hybrid DFT (HSE06) run on PbAl2O4 (Ama2, no. 40), temperature: 300 finished: κph at room temperature along the most thermally conductive direction, from the BTE at the HSE06 level = 2.78 W/(m·K), Tr(κL)/3 of the isotope-pure crystal at room temperature from the phonon Boltzmann equation with HSE06 = 2.25 W/(m·K), Γ_4ph/Γ_total of heat-carrying modes (300 K, BTE, HSE06) = 20.7 %, MFP below which phonons contribute 50% of κ_lat at room temperature (HSE06, BTE) = 2.5 nm, lattice thermal conductivity along the a axis at room temperature from the Boltzmann transport equation with HSE06 = 2.07 W/(m·K), lattice thermal conductivity κb at room temperature from HSE06 BTE calculations = 2.78 W/(m·K)
hybrid DFT (HSE06) run on Ga2GeO5 (Pnnm, no. 58), temperature: 300 finished: κph at room temperature along the most thermally conductive direction, from the BTE at the HSE06 level = 5.41 W/(m·K), Tr(κL)/3 of the isotope-pure crystal at room temperature from the phonon Boltzmann equation with HSE06 = 4.33 W/(m·K), Γ_4ph/Γ_total of heat-carrying modes (300 K, BTE, HSE06) = 12.9 %, MFP below which phonons contribute 50% of κ_lat at room temperature (HSE06, BTE) = 35.8 nm, lattice thermal conductivity along the a axis at room temperature from the Boltzmann transport equation with HSE06 = 3.13 W/(m·K), lattice thermal conductivity κb at room temperature from HSE06 BTE calculations = 4.33 W/(m·K)
HSE06+D3 run on YBiSe3 (R3m, no. 160), temperature: 300 finished: κph at room temperature along the most thermally conductive direction, from the BTE at the HSE06 level = 4.55 W/(m·K), Tr(κL)/3 of the isotope-pure crystal at room temperature from the phonon Boltzmann equation with HSE06 = 3.63 W/(m·K), Γ_4ph/Γ_total of heat-carrying modes (300 K, BTE, HSE06) = 5.8 %, MFP below which phonons contribute 50% of κ_lat at room temperature (HSE06, BTE) = 34.8 nm, lattice thermal conductivity along the a axis at room temperature from the Boltzmann transport equation with HSE06 = 4.55 W/(m·K), lattice thermal conductivity κb at room temperature from HSE06 BTE calculations = 4.55 W/(m·K)
hybrid DFT (HSE06) run on wurtzite-derived MgGeN2, temperature: 300 finished: κph at room temperature along the most thermally conductive direction, from the BTE at the HSE06 level = 69.41 W/(m·K), Tr(κL)/3 of the isotope-pure crystal at room temperature from the phonon Boltzmann equation with HSE06 = 73.82 W/(m·K), Γ_4ph/Γ_total of heat-carrying modes (300 K, BTE, HSE06) = 2.0 %, MFP below which phonons contribute 50% of κ_lat at room temperature (HSE06, BTE) = 293.0 nm, lattice thermal conductivity along the a axis at room temperature from the Boltzmann transport equation with HSE06 = 64.09 W/(m·K), lattice thermal conductivity κb at room temperature from HSE06 BTE calculations = 67.29 W/(m·K)
hybrid DFT (HSE06) run on Ag2ZrTe3 (C2/m, no. 12) finished: κph at room temperature along the most thermally conductive direction, from the BTE at the HSE06 level = 1.14 W/(m·K)
hybrid DFT (HSE06) run on In2AlN3 (Cmc21, no. 36), temperature: 300 finished: κph at room temperature along the most thermally conductive direction, from the BTE at the HSE06 level = 56.32 W/(m·K), Tr(κL)/3 of the isotope-pure crystal at room temperature from the phonon Boltzmann equation with HSE06 = 53.11 W/(m·K), Γ_4ph/Γ_total of heat-carrying modes (300 K, BTE, HSE06) = 4.0 %, MFP below which phonons contribute 50% of κ_lat at room temperature (HSE06, BTE) = 404.0 nm, lattice thermal conductivity along the a axis at room temperature from the Boltzmann transport equation with HSE06 = 47.77 W/(m·K), lattice thermal conductivity κb at room temperature from HSE06 BTE calculations = 54.36 W/(m·K)
hybrid DFT (HSE06) run on Mg2Sn3O8 (P63mc, no. 186), temperature: 300 finished: κph at room temperature along the most thermally conductive direction, from the BTE at the HSE06 level = 13.70 W/(m·K), Tr(κL)/3 of the isotope-pure crystal at room temperature from the phonon Boltzmann equation with HSE06 = 11.74 W/(m·K), Γ_4ph/Γ_total of heat-carrying modes (300 K, BTE, HSE06) = 2.9 %, MFP below which phonons contribute 50% of κ_lat at room temperature (HSE06, BTE) = 99.9 nm, lattice thermal conductivity along the a axis at room temperature from the Boltzmann transport equation with HSE06 = 13.70 W/(m·K), lattice thermal conductivity κb at room temperature from HSE06 BTE calculations = 13.70 W/(m·K)
hybrid DFT (HSE06) run on Cu6ZnFe2Ge3S12 (I-4), temperature: 300 (remark: without scattering by spins) finished: κph at room temperature along the most thermally conductive direction, from the BTE at the HSE06 level = 5.96 W/(m·K), Tr(κL)/3 of the isotope-pure crystal at room temperature from the phonon Boltzmann equation with HSE06 = 5.84 W/(m·K), lattice thermal conductivity along the a axis at room temperature from the Boltzmann transport equation with HSE06 = 5.72 W/(m·K), lattice thermal conductivity κb at room temperature from HSE06 BTE calculations = 5.72 W/(m·K), HSE06 lattice thermal conductivity κ_lat in the c direction at room temperature from the phonon Boltzmann equation = 5.96 W/(m·K)
hybrid DFT (HSE06) run on K2HfTe3 (C2/m, no. 12) finished: κph at room temperature along the most thermally conductive direction, from the BTE at the HSE06 level = 0.84 W/(m·K), increase in lattice thermal conductivity on isotopic purification at room temperature (HSE06) = 0.36 %
hybrid DFT (HSE06) run on orthorhombic YF3 (Pnma, no. 62), temperature: 300 finished: κph at room temperature along the most thermally conductive direction, from the BTE at the HSE06 level = 4.94 W/(m·K), Tr(κL)/3 of the isotope-pure crystal at room temperature from the phonon Boltzmann equation with HSE06 = 4.02 W/(m·K), Γ_4ph/Γ_total of heat-carrying modes (300 K, BTE, HSE06) = 6.9 %, MFP below which phonons contribute 50% of κ_lat at room temperature (HSE06, BTE) = 13.4 nm, lattice thermal conductivity along the a axis at room temperature from the Boltzmann transport equation with HSE06 = 4.94 W/(m·K), lattice thermal conductivity κb at room temperature from HSE06 BTE calculations = 4.25 W/(m·K)
hybrid DFT (HSE06) run on Ag2In2SeS3 (C2), temperature: 300 finished: κph at room temperature along the most thermally conductive direction, from the BTE at the HSE06 level = 1.76 W/(m·K), Tr(κL)/3 of the isotope-pure crystal at room temperature from the phonon Boltzmann equation with HSE06 = 1.52 W/(m·K), Γ_4ph/Γ_total of heat-carrying modes (300 K, BTE, HSE06) = 25.9 %, MFP below which phonons contribute 50% of κ_lat at room temperature (HSE06, BTE) = 72.3 nm, lattice thermal conductivity along the a axis at room temperature from the Boltzmann transport equation with HSE06 = 1.52 W/(m·K), lattice thermal conductivity κb at room temperature from HSE06 BTE calculations = 1.31 W/(m·K)
hybrid DFT (HSE06) run on CdPo (F-43m, no. 216), temperature: 300 finished: κph at room temperature along the most thermally conductive direction, from the BTE at the HSE06 level = 4.06 W/(m·K), Tr(κL)/3 of the isotope-pure crystal at room temperature from the phonon Boltzmann equation with HSE06 = 4.08 W/(m·K), Γ_4ph/Γ_total of heat-carrying modes (300 K, BTE, HSE06) = 57.0 %, MFP below which phonons contribute 50% of κ_lat at room temperature (HSE06, BTE) = 164.8 nm, lattice thermal conductivity along the a axis at room temperature from the Boltzmann transport equation with HSE06 = 4.06 W/(m·K), lattice thermal conductivity κb at room temperature from HSE06 BTE calculations = 4.06 W/(m·K)
hybrid DFT (HSE06) run on ordered Mg0.2Zn0.8O (Cm, no. 8), temperature: 300 finished: κph at room temperature along the most thermally conductive direction, from the BTE at the HSE06 level = 32.66 W/(m·K), Tr(κL)/3 of the isotope-pure crystal at room temperature from the phonon Boltzmann equation with HSE06 = 29.84 W/(m·K), Γ_4ph/Γ_total of heat-carrying modes (300 K, BTE, HSE06) = 7.6 %, MFP below which phonons contribute 50% of κ_lat at room temperature (HSE06, BTE) = 189.2 nm, lattice thermal conductivity along the a axis at room temperature from the Boltzmann transport equation with HSE06 = 24.84 W/(m·K), lattice thermal conductivity κb at room temperature from HSE06 BTE calculations = 32.66 W/(m·K)
hybrid DFT (HSE06) run on cassiterite (SnO2), temperature: 300 finished: κph at room temperature along the most thermally conductive direction, from the BTE at the HSE06 level = 61.23 W/(m·K), Tr(κL)/3 of the isotope-pure crystal at room temperature from the phonon Boltzmann equation with HSE06 = 49.49 W/(m·K), Γ_4ph/Γ_total of heat-carrying modes (300 K, BTE, HSE06) = 3.4 %, MFP below which phonons contribute 50% of κ_lat at room temperature (HSE06, BTE) = 83.5 nm, lattice thermal conductivity along the a axis at room temperature from the Boltzmann transport equation with HSE06 = 39.69 W/(m·K), lattice thermal conductivity κb at room temperature from HSE06 BTE calculations = 39.69 W/(m·K) [measured: thermal conductivity = 55 W/(m K) (rutile, in the basal plane)]
hybrid DFT (HSE06) run on iridarsenite (IrAs2), temperature: 300 finished: κph at room temperature along the most thermally conductive direction, from the BTE at the HSE06 level = 39.74 W/(m·K), Tr(κL)/3 of the isotope-pure crystal at room temperature from the phonon Boltzmann equation with HSE06 = 37.98 W/(m·K), Γ_4ph/Γ_total of heat-carrying modes (300 K, BTE, HSE06) = 2.0 %, MFP below which phonons contribute 50% of κ_lat at room temperature (HSE06, BTE) = 167.9 nm, lattice thermal conductivity along the a axis at room temperature from the Boltzmann transport equation with HSE06 = 35.53 W/(m·K), lattice thermal conductivity κb at room temperature from HSE06 BTE calculations = 38.86 W/(m·K)
hybrid DFT (HSE06) run on Mg2SnGeN4 (Pc, no. 7), temperature: 300, grain: 20 finished: κph at room temperature along the most thermally conductive direction, from the BTE at the HSE06 level = 48.15 W/(m·K), Tr(κL)/3 of the isotope-pure crystal at room temperature from the phonon Boltzmann equation with HSE06 = 49.00 W/(m·K), Γ_4ph/Γ_total of heat-carrying modes (300 K, BTE, HSE06) = 2.0 %, MFP below which phonons contribute 50% of κ_lat at room temperature (HSE06, BTE) = 368.6 nm, lattice thermal conductivity along the a axis at room temperature from the Boltzmann transport equation with HSE06 = 42.46 W/(m·K), lattice thermal conductivity κb at room temperature from HSE06 BTE calculations = 45.81 W/(m·K)